| compound | case | functional | remark | Mo 3d5/2 initial-state CLS (vs. Mo bonded to 2 O and 2 Cl in gas-phase MoO2Cl2) [eV] |
|---|---|---|---|---|
| unpassivated diamond (100) 2×1 with symmetric dimers | Mo atom (bonded to 2 O and 2 Cl, and to 2 C of the surface) of intact adsorbed MoO2Cl2, coverage 0.99 per nm² | r2SCAN ΔSCF on r2SCAN+rVV10 geometries | not checked against measurements; partly dissociated, with a bond stretched by over 18%; less sure for a transition metal in a compound | -0.59 |